otherwise clean GaAs(110) surface, reaction H* + H* → H2(g) (recombinative desorption) at two bonded surface atoms (Al-H and As-H), surface cell area 1.35 nm²; rev-vdW-DF2//r²SCAN+rVV10 (remark: not checked against measurements); energy change of reaction, final state = separated products 0.17 eV; reaction energy to the adsorbed products, before desorption 0.11 eV; desorption energy of the gaseous product 0.06 eV
Si(110) with a single hydrogen atom chemisorbed on each first-layer silicon atom, etch step (*Si)(*SiH)2SiI + HI(g) → (*SiH)2SiI2 + *SiH (HI breaking the Si-Si back bond), 1.25 nm² supercell; transition-state theory on HSE06-D3(BJ)//r²SCAN+rVV10 with a CCSD(T) cluster correction (remark: r2SCAN+rVV10 missed its lab check on barriers); log₁₀[r(1 Torr, 25 °C)/s⁻¹] for reaction from the gas phase (r per free site) -39.5; log₁₀[r(1 Torr, 250 °C)/s⁻¹] for reaction from the gas phase (r per free site) -21.2; log₁₀[r(1 Torr, 600 °C)/s⁻¹] for reaction from the gas phase (r per free site) -11.3; log10 of the elementary-step rate constant in s⁻¹ from the adsorbed state at T = 25 °C -33.3; log10 of the elementary-step rate constant in s⁻¹ from the adsorbed state at T = 250 °C -13.7
Ir(EtCp)(cod) adsorbed on Ir(211) precovered with 1.1 (EtCp) per nm², 1.82 nm² cell, cod: 1,5-cyclooctadiene; rev-vdW-DF2 (remark: the layer rearranges into a higher form than its reference, and a lower one may exist; an adsorbate's ring lies on the surface, and has nearly left its metal; the search may have missed a lower arrangement of the layer); shortest adsorbate-surface Ir-Ir bond length 2.70 Å; minimum adsorbate–surface C–Ir distance 2.06 Å; longest C-C bond length in the adsorbate 1.54 Å; maximum Ir–C bond distance in the adsorbate 2.21 Å
wurtzite ZnO with La on 12.5% of the cation sites and compensating vacancies on 6.25% of the cation sites, stress-free, one quasi-random Zn39La6O48 cell, uniform polarization reversal through the layered hexagonal structure; r²SCAN+rVV10; average anion displacement during polarization switching, measured against the cations 1.287 Å; mean effective charge of an anion over its switching displacement -2.00 e
N vacancy with added O near the HfO₂/GaN(0001) interface, interface 1 (HfO₂ on Ga-polar GaN(0001)), 1.5 Å into the GaN; HISS (remark: one site in one model; not checked against measurements); E_bind of O (isolated-atom reference, positive = stable against loss of the atom), same charge 0 with and without the atom 7.56 eV
gas-phase reaction LaCp2Ph → LaCp2 + Ph; a collision-limit estimate on CCSD(T)//PBE0-D3(BJ) (remark: not checked against measurements; a large T1 diagnostic); upper limit of log10 k∞ (k∞ in s⁻¹) at 200 °C -17.5; upper limit of log10 k∞ (k∞ in s⁻¹) at 300 °C -11.0; upper limit of log10 k∞ (k∞ in s⁻¹) at 400 °C -6.4
reaction Cu(CF2C(O)CHC(CF3)O)(cod)* → Cu(cod)* + CF2C(O)CHC(CF3)O* on Al/Cu-terminated η2-CuAl(001) (axes b < c < a), cod: 1,5-cyclooctadiene; harmonic transition-state theory on rev-vdW-DF2 (remark: this method missed its lab check on barriers); decadic logarithm of the forward rate coefficient in s⁻¹ at 200 °C 10.4; decadic logarithm of the forward rate coefficient in s⁻¹ at 300 °C 11.1; decadic logarithm of the forward rate coefficient in s⁻¹ at 400 °C 11.6; lg(k_rev/s⁻¹) at 300 °C, site-normalised, unit coverages 4.0
amorphous multicomponent oxide with In, Ga and Zn cations in a mole ratio of 1:3:2, O atom (bonded to 1 In, 1 Ga and 1 Zn; to 1 In, 2 Ga and 1 Zn without the defect; 3.15 Å from the defect) at an O vacancy with one H 2.1 Å away (charge -1; as H on metal; the missing O was bonded to 1 In, 1 Ga and 1 Zn; the metals nearest to the vacant site are Zn at 1.5 Å, Ga at 1.6 Å, In at 2.4 Å, Ga at 3.1 Å and Zn at 3.3 Å); r2SCAN (remark: such values missed their lab check; a learned potential made the glass; the structure isn't a minimum in HSE06; metals trap two of the electrons, and in HSE06 such forms are almost never as stable as charge +1); ¹⁷O quadrupole coupling constant (C_Q) -3.17 MHz; quadrupolar asymmetry 0.26
a single N adatom on bare α-Al2O3(0001); rev-vdW-DF2 (remark: not checked against measurements); E_ads (vs. isolated atom, negative = bound) -1.295 eV
bare anatase TiO2(101), ordered monolayer of the thiol C11H25NS (R-SH → RS* + H*, R = 11-aminoundecyl, H* on a surface anion); optB88-vdW on rev-vdW-DF2 geometries (remark: this kind of calculation missed its lab check; at one density or more, protons moved, so the layer isn't quite the equation's product); energetically most favorable coverage on a per-molecule basis (out of 2.58, 3.45 and 5.17) 2.58 molecules/nm²
Si₂Cl₆ on EtCp-precovered (1.9 nm⁻²) Co/Si-terminated CoSi(100), 1.56 nm² surface supercell; r²SCAN+rVV10//rev-vdW-DF2 (remark: the same calculation in rev-vdW-DF2 missed its lab check on clean surfaces; an adsorbed state may be short-lived; the slab's lower magnetic state isn't used; the clean surface's cell may differ in width); adsorption energy penalty vs. the clean surface (positive = weaker binding) 0.38 eV
amorphous oxide of In and Ga in the atomic ratio 1:5, O atom (bonded to 4 Ga at 1.89 to 2.27 Å), undefected host, quenched structure no. 5; r²SCAN with semicore states (remark: such values missed their lab check; a learned potential made the glass; the sign means little, as η is near 1); ¹⁷O quadrupole coupling constant (C_Q) 3.50 MHz
wurtzite GaN with As on 4.17% of the anion sites, stress-free, Ga48N46As2 cell, lowest unconstrained path found for polarization reversal in 48 formula units; HSE06 on r²SCAN+rVV10 geometries; calculated band gap (at the transition state) 2.3 eV
substitutional Ga on an Hf site near the amorphous HfO₂/amorphous InGaZn₄O₇ interface, 1.0 Å from interface 1 in a-HfO₂, coordinated by 7 O; HISS (remark: one site in one model; a metastable level in HSE06; includes a wider rearrangement of the stack; involves a charge at which the stack's own anions bond to each other; not converged with the cell's size; the same calculation in HSE06 missed its lab check); (+1/0) charge transition level above the VBM of amorphous InGaZn₄O₇ 2.94 eV
near-interface hydrogen interstitial in HfO₂/SiO₂/strained Si₀.₇₅Ge₀.₂₅(001) (lattice-matched in plane to Si), 0.0 Å into the Si0.75Ge0.25 from interface 1, the upper (001) face of Si0.75Ge0.25 against SiO2, bonded to 1 Ge + 1 Si at charge +1, bonded to 1 Si at charge -1, Fermi level at the VBM of Si0.75Ge0.25, against H2 molecules; HSE06 (remark: one site in one model; not checked against measurements); formation energy for a defect charge of +1 0.46 eV; formation energy for a defect charge of 0 0.96 eV; formation energy for a defect charge of -1 1.66 eV
single Rh atom inserted into an amorphous SiCN:H network with 21 at.% H, charge +3 e, most stable site in each amorphous cell, cell-averaged; r2SCAN (remark: this method missed its lab check; the glass is a bond-switching model; the guest binds to a flaw of the glass in some cells); distance between Rh and the closest atom 1.84 Å